Simulation summary

clean Ru(0001) surface, reaction HfCp(NMe2)3 → Hf(C5H5)(NMe2)2* + NMe2* (HfCp(NMe2)3 = (cyclopentadienyl)tris(dimethylamido)hafnium) at a full inhibitor layer of 3-hexyne (bound by hexyne → C6H9* + ½ H2; 3.2 per nm²), less one molecule per cell,, 1.57 nm² supercell; r²SCAN+rVV10; d(Hf–N) of the reacting pair at the TS: 3.21 Å; d(N–Ru) of the reacting pair at the TS: 2.17 Å